Q: What does PBEsol give for MnRu3 in Pmmn (on the lattice of MnFe3)?
A: The mean nearest-neighbour (NN) spacing is 2.372 Å and the Ru-site bond length averaged over the 12 nearest neighbours is 2.413 Å.

Task: estimate the r2SCAN result for rhombohedral MgLa2TiO6 in R-3, #148 (using the MgLa2SnO6 cell parameters).
Answer: mean nearest-neighbour (NN) spacing 2.087 Å and Ti-site bond length averaged over the 6 nearest neighbours 1.988 Å

Q: What does HSE06 give for CsRbI2O6 in Pm (on the lattice of CsKI2O6)?
A: The mean nearest-neighbour (NN) spacing is 2.067 Å and the Rb-site bond length averaged over the 12 nearest neighbours is 3.283 Å.

Task: estimate the PBEsol result for Ti3Cu4 in I4/mmm (+1.5% uniaxial strain along [110], other dimensions held).
Answer: mean nearest-neighbour (NN) spacing 2.560 Å, shortest Ti nearest-neighbour distance 2.586 Å and longest Ti–neighbour distance in the first coordination sphere 3.120 Å

Q: What does r²SCAN+D3(BJ) give for LaSeCl in Pmmn (on the lattice of YSeCl)?
A: The mean nearest-neighbour (NN) spacing is 2.836 Å and the La-site bond length averaged over the 6 nearest neighbours is 2.888 Å.

Q: What does r2SCAN give for Al2BNP2 in Cm (on the lattice of Ga2BNP2)?
A: The mean nearest-neighbour (NN) spacing is 1.862 Å and the average distance from the Al site to its first coordination shell is 1.969 Å.

Task: estimate the HSE06+D3 result for monoclinic BiSeBr in P21/m, #11 (using the BiSeI cell parameters).
Answer: mean nearest-neighbour (NN) spacing 2.865 Å and Br-site bond length averaged over the 3 nearest neighbours 3.120 Å

Q: What does r2SCAN give for PdIn in Pm-3m (+3% biaxial strain in the (111) plane, other dimensions held)?
A: The mean nearest-neighbour (NN) spacing is 2.834 Å, the shortest In nearest-neighbour distance is 2.834 Å and the longest In–neighbour distance in the first coordination sphere is 2.909 Å.

Q: What does rev-vdW-DF2 give for rhombohedral VTiNbS6 in R3, #146 (using the VHfNbS6 cell parameters)?
A: The mean nearest-neighbour (NN) spacing is 2.421 Å and the Ti-site bond length averaged over the 6 nearest neighbours is 2.441 Å.

Q: What does r2SCAN give for trigonal Nb2C in P-3m1, #164 (strained +2.4% in shear between [1-100] and [11-20])?
A: The mean nearest-neighbour (NN) spacing is 2.181 Å, the shortest Nb nearest-neighbour distance is 2.181 Å and the longest Nb–neighbour distance in the first coordination sphere is 2.214 Å.

Q: What does r2SCAN give for trigonal Ge4Si7C in P3m1, #156 (+1.5% biaxial strain in (0001), no Poisson relaxation)?
A: The mean nearest-neighbour (NN) spacing is 2.301 Å, the shortest C nearest-neighbour distance is 2.019 Å and the longest C–neighbour distance in the first coordination sphere is 2.289 Å.

Task: estimate the r2SCAN result for monoclinic Hg3BiI3 in Pm, #6 (uniaxial ε_[010] = -4.5%, ε_⊥ = 0).
Answer: mean nearest-neighbour (NN) spacing 2.834 Å, shortest Hg nearest-neighbour distance 2.757 Å and longest Hg–neighbour distance in the first coordination sphere 3.219 Å

Q: What does HSE06 give for Li2RaGeSe4 in I-42m (-2.4% uniaxial strain along [100], other dimensions held)?
A: The mean nearest-neighbour (NN) spacing is 2.536 Å, the shortest Ra nearest-neighbour distance is 3.323 Å and the longest Ra–neighbour distance in the first coordination sphere is 3.494 Å.

Task: estimate the r2SCAN result for orthorhombic Ba2CdP2 in Cmc21, #36 (using the Ba2MgP2 cell parameters).
Answer: mean nearest-neighbour (NN) spacing 2.883 Å and Cd-site bond length averaged over the 4 nearest neighbours 2.754 Å

Task: estimate the r2SCAN result for cubic ScAu4Sn in F-43m, #216 (using the ScCu4Sn cell parameters).
Answer: mean nearest-neighbour (NN) spacing 2.634 Å and Au-site bond length averaged over the 6 nearest neighbours 2.493 Å

Task: estimate the rVV10 result for triclinic C32H16B2Co2O8 in P-1, #2 (uniaxial ε_[100] = +3.6%, ε_⊥ = 0).
Answer: mean nearest-neighbour (NN) spacing 1.199 Å and shortest C nearest-neighbour distance 1.088 Å

Q: What does r2SCAN give for orthorhombic In3Se in Imm2, #44 (using the In3Te cell parameters)?
A: The mean nearest-neighbour (NN) spacing is 2.856 Å and the Se-site bond length averaged over the 10 nearest neighbours is 3.507 Å.

Q: What does r2SCAN give for tetragonal Ta3Sb4 in I4/mmm, #139 (using the Zr3Sb4 cell parameters)?
A: The mean nearest-neighbour (NN) spacing is 2.984 Å and the average distance from the Ta site to its first coordination shell is 3.229 Å.

Task: estimate the HSE06 result for Nb2O5 in C2/m (+4.5% shear strain between [001] and [010]).
Answer: mean nearest-neighbour (NN) spacing 1.843 Å, shortest O nearest-neighbour distance 1.805 Å and longest O–neighbour distance in the first coordination sphere 1.899 Å

Q: What does PBEsol give for tetragonal PdAgSn in P4/nmm, #129 (using the PdNiSn cell parameters)?
A: The mean nearest-neighbour (NN) spacing is 2.559 Å and the Ag-site bond length averaged over the 12 nearest neighbours is 2.734 Å.

Q: What does PBEsol give for monoclinic PdNi2 in C2/m, #12 (using the CoNi2 cell parameters)?
A: The mean nearest-neighbour (NN) spacing is 2.356 Å and the Pd-site bond length averaged over the 12 nearest neighbours is 2.471 Å.

Q: What does r2SCAN give for cubic Pd2CuSn in Fm-3m, #225 (using the Ni2CuSn cell parameters)?
A: The mean nearest-neighbour (NN) spacing is 2.564 Å and the Pd-site bond length averaged over the 8 nearest neighbours is 2.564 Å.

Task: estimate the PBEsol result for orthorhombic MnFe2Co2 in Fmm2, #42 (strained +3.38% in shear between [010] and [001]).
Answer: mean nearest-neighbour (NN) spacing 2.414 Å, shortest Mn nearest-neighbour distance 2.416 Å and longest Mn–neighbour distance in the first coordination sphere 2.422 Å

Q: What does HSE06 give for Ruddlesden–Popper Sr3Ti2O7 in I4/mmm, #139 (+1.5% biaxial strain in (100), no Poisson relaxation)?
A: The mean nearest-neighbour (NN) spacing is 2.130 Å, the shortest Sr nearest-neighbour distance is 2.566 Å and the longest Sr–neighbour distance in the first coordination sphere is 2.797 Å.